Computed values

According to transition-state theory on r²SCAN+rVV10 (no better than guessing on published processes), the initial uptake of dicarbonyl(methylcyclopentadienyl)(nitrosyl)molybdenum after the inhibitor bis(dimethylamino)dimethylsilane (100 Pa; a full layer wherever it stays) on clean W(110) vs. a-Si3N4, σ(NH2) = 4.3 nm⁻², σ(NH) = 4.3 nm⁻² (precursor pressure of 10 Pa) (remark: this method missed its lab check on sticking probabilities; first steps on ideal surfaces, not a film's selectivity; one patch of a glass that a learned potential made; the slab has a lower form; this approach missed its lab check on selectivity; uptake on W(110) is rough) has a log10(R_W(110)/R_Si3N4) for uptake at 150 °C of 10.8, a log10(R_W(110)/R_Si3N4) for uptake at 250 °C of 8.2 and a log10(R_W(110)/R_Si3N4) for uptake at 350 °C of 6.3.